Computed values

formula	space group	case	functional	remark	defect formation energy [eV]
Zr2TiGeO8	No. 12	neutral vacant Zr site, vs. pure elements, 36 atoms/cell	MACE-MPA-0+D3(BJ) (machine-learned potential)	-	15.2
BaCaGa	No. 129	neutral O interstitial, vs. pure elements, 24 atoms/cell	MACE-MPA-0 (machine-learned potential)	-	-4.9
BaMg11Zn	No. 2	neutral vacant Mg site (next to 2 Ba, 9 Mg and 1 Zn), vs. pure elements, 26 atoms/cell	PBEsol	-	0.9
Nb6WPt	No. 139	neutral Pt antisite on the W site, vs. pure elements, 32 atoms/cell	PET-MAD-S 1.6 (machine-learned potential)	-	-1.6
D022 NbAl3	-	neutral vacant Nb site, Nb-rich limit, 36-atom supercell	optB86b-vdW	doubtful: it includes the strain energy of another functional's geometry	2.6
Ni7Sn	No. 225	neutral vacant Ni site (next to 12 Ni), Sn-rich limit, 32-atom supercell	OFR2	doubtful: it includes the strain energy of another functional's geometry	1.7
ScPd14Au	P4/mmm	neutral Pd vacancy (site 3 of 5), 32-atom cell, from the pure elements	r2SCAN+SOC	doubtful: it includes the strain energy of another functional's geometry	1.5
Li2CuRhO4	No. 10	neutral vacant Rh site, vs. pure elements, 32 atoms/cell	r2SCAN	-	3.3